Simulation summary

Compound; Space group; Case; Method; Remark; Result
RuFe3C4; R3; -2.25% biaxial strain in the (11-20) plane; GLLB-SC; doubtful: the k-points may have missed a band edge, or a crossing of bands; hole effective mass (harmonic mean over directions) 2.203 m_e
Mn3Sn2V3; Pm; +2% [010] uniaxial strain; DFT (PBE); doubtful; net magnetic moment μ 0.6 μB per atom